IrAl [Pm-3m], freestanding [111]-oriented nanowire, 0.44 nm in diameter,, Al3Ir3 per period, 6 atoms in total; r2SCAN (remark: magnetic here, unlike the bulk, perhaps spuriously); Fermi-level DOS per atom: 0.537 states/(eV atom)
model native oxide of W: a-WO3, 4.1 OH nm⁻², reaction O-H* + MoO2Cl2 → O-MoO2Cl* + HCl at a full inhibitor layer of ethanol (bound by EtOH + OH* → C2H5O* + H2O; 3.4 per nm²), A = 1.46 nm², P = 10 Pa; transition-state theory on ωB97M-V//r2SCAN+rVV10 (remark: not checked against measurements; one patch of a glass that a learned potential made; with estimated vibrations); log10 of the net turnover frequency in s⁻¹ at 250 °C, neglecting competing reactions: -3.3; log10 of the net turnover frequency in s⁻¹ at 400 °C, neglecting competing reactions: -2.6; log10 of the net turnover frequency in s⁻¹ at 550 °C, neglecting competing reactions: -2.1
gaseous B(SiCl3)Cl2, name: dichloro(trichlorosilyl)borane; ωB97M-V//ωB97X-D3(BJ); Cl 3p AO contribution to the ionized MO (vertical ionization): 69 %; B 2p AO contribution to the ionized MO (vertical ionization): 10 %; Si 3p AO contribution to the ionized MO (vertical ionization): 8 %; B 2s AO contribution to the ionized MO (vertical ionization): 6 %; proportion of the orbital vacated on vertical ionisation lying outside the occupied shells of the free atoms: 5 %; root-mean-square (RMS) radius of the orbital from which the electron is removed in vertical ionization: 2.3 angstrom
surface reaction cyclo[CH2CH2CH2CH2CH](ads) → cyclo[CH2CH2CH2CHCH](ads) + H(ads) on CoSi(100) with mixed Co/Si termination; r2SCAN+rVV10//rev-vdW-DF2 (remark: not checked against measurements; the slab's lower magnetic state isn't used); ΔEr (each adsorbed species calculated separately): 0.03 eV
unsupported 6-cation-layer HfO2 (110) slab cleaved from the tetragonal P42/nmc phase, orientation given for a 3.6 × 3.6 × 5.2 Å bulk cell, each surface carrying 3 adsorbed H2O per 26 Å²; r2SCAN on r2SCAN+rVV10 geometries (remark: not checked against measurements); energy measured from the monoclinic (P21/c) bulk and a reservoir of free H2O at 0 K: -18.4 meV per cation; parent-crystal ΔE vs. bulk monoclinic (P21/c): 147.5 meV per cation
the gas-phase reaction AuMe3(vtms) → AuMe3 + SiMe3(vinyl), vtms: vinyltrimethylsilane; a collision-limit estimate on ωB97M-V//PBE0-D3(BJ) (remark: not checked against measurements); upper limit of log10 k∞ (k∞ in s⁻¹) at 200 °C: 10.3; upper limit of log10 k∞ (k∞ in s⁻¹) at 300 °C: 12.0; upper limit of log10 k∞ (k∞ in s⁻¹) at 400 °C: 13.1
aqueous conversion of [Hf(HPO4)(OH)2(H2O)3] (pentagonal bipyramidal, singlet, ligand bound by 2 phosphoryl O, protonated at phosphoryl O) to [Hf(HPO4)(OH)2(H2O)3] (octahedral, singlet, ligand bound by 1 phosphoryl O, protonated at phosphoryl O), ligand, in any protonation state: phosphate; LC-ωPBE-D3(BJ)/SMD//B3LYP-D4 with no outer waters (remark: not checked against measurements); ΔG° at 25 °C: 5.3 kJ/mol
amorphous-phase InGaZnO4, Zn atom (bonded to 4 O; 3.99 Å from the defect) at an O vacancy (charge 0; the missing O was bonded to 1 In, 1 Ga and 2 Zn; nearest metals Ga at 1.5 Å, Zn at 1.7 Å, In at 2.3 Å, Zn at 2.6 Å and Zn at 3.3 Å); HSE06 on r2SCAN geometries (remark: such values missed their lab check; a learned potential made the glass); ⁶⁷Zn C_Q: 18.0 MHz
C solute at an asymmetric (8 -9 1 5)/(4 -3 -1 -15) boundary (θ = 86°) in HCP Ru, lowest arrangement found, 1.93 solute atoms per nm²; r2SCAN; nearest-neighbour C–Ru spacing (minimum): 1.97 angstrom; mean net atomic charge of the C solutes from Bader analysis: -0.85 e; mean Voronoi cell volume of solute C: 9.7 Å^3
amorphous Al2O3 with 7.2 OH per nm², bis(ethylcyclopentadienyl)ruthenium adsorbed on a full inhibitor layer of bis(dimethylamino)dimethylsilane (bound by SiMe2(NMe2)2 + H* → SiC4H12N* + C2H7N; 1.8 per nm²), less one molecule per cell,, 1.11 nm² cell; transition-state theory on optB88-vdW//r2SCAN+rVV10 (remark: not checked against measurements; one patch of a glass that a learned potential made; the slab has a lower form; with estimated vibrations); Arrhenius Ea for molecular desorption at 250 °C: 1.32 eV; log10(k_des/s⁻¹) for molecular desorption at 150 °C: 2.5; log10(k_des/s⁻¹) for molecular desorption at 250 °C: 5.5; log10(k_des/s⁻¹) for molecular desorption at 350 °C: 7.5
adjacent Se vacancies on opposite sides of the layer in free-standing monolayer 1T-PtSe2; rev-vdW-DF2 (remark: depends on the cell's size; not checked against measurements); E_f(q = 0), referenced to bulk Se: 4.06 eV; E_f (q = 0, Pt-rich): 3.18 eV; E_f (q = 0, Se-rich): 4.06 eV
gas-phase reaction Si(NEt2)4 → Si(NHEt)(NEt2)3 + C2H4; ωB97M(2)//PBE0-D3(BJ) (remark: not checked against measurements); ΔH(298 K) of reaction: 75.8 kJ/mol
CH3C(CH2)CH2 adsorbed on Al-terminated θ-CuAl2(001); optB88-vdW//rev-vdW-DF2 (remark: the same calculation in rev-vdW-DF2 missed its lab check); formation energy (reference species: CH4(g), H2(g)): 2.44 eV
cyclo[C(CCH3)CHCHCHCH] adsorbed on Si-terminated CoSi2(111); RPBE//rev-vdW-DF2 (remark: the same calculation in rev-vdW-DF2 missed its lab check); formation energy (reference species: CH4(g), H2(g)): 9.53 eV
bare (100) face of TiN, reaction [CHO2]* + MoO2Cl2 → Cl* + [CHO2]MoO2Cl* at a full inhibitor layer of HCOOH (bound by HCOOH → CHO2* + ½ H2; 5.6 per nm²), less one molecule per cell,, 1.78 nm² supercell; optB88-vdW//r2SCAN+rVV10 (remark: not checked against measurements); ETS − E(separated reactants): -0.96 eV; activation energy from the adsorbed state: 0.96 eV; reaction energy from the separated reactants to the adsorbed products: -1.28 eV
amorphous In-Ga-Zn oxide (In:Ga:Zn = 2:1:3), O atom (bonded to 1 In, 1 Ga and 1 Zn; 2.65 Å from the defect) at an O vacancy (charge +2; the missing O was bonded to 1 In, 1 Ga and 2 Zn; nearest metals Zn at 2.1 Å, Zn at 2.2 Å, In at 2.4 Å, Ga at 2.5 Å and In at 3.0 Å); HSE06 on r2SCAN geometries (remark: such values missed their lab check; a learned potential made the glass); ¹⁷O QCC (C_Q): 6.71 MHz